RPBE gives Sn solute at the Σ17 (530)[001] symmetrical tilt GB in bcc Mo (one solute atom per 0.87 nm²) (remark: only its sign in r2SCAN was checked against measurements) a change in ideal work of separation per segregant atom, Rice-Wang thermodynamic model, segregant at its most favourable site on either fracture surface (negative if embrittling) of -2.01 eV.
RPBE predicts that B dopant at the coincident-lattice interphase boundary between Ir(111) and body-centred cubic Ta(110) (one solute atom per 0.77 nm², matched at 6:5 surface cells, rotated by 19.5°, Ta strained by 0.8% and -1.3%) (remark: the same calculation in r2SCAN missed its lab check; an idealized interface, with no sites tried inside the Ta; the conductor would break within itself first) has a ΔW_sep per solute atom (Rice-Wang), solute on the Ta fracture surface, negative for embrittlement of -0.37 eV.